Calculated properties

Within PBE, YBi2O4Cl in P4/mmm is found to have a density of 7.30 g/cm³, an energy above competing phases of -60 meV/atom and a cohesive energy of 4.93 eV/atom.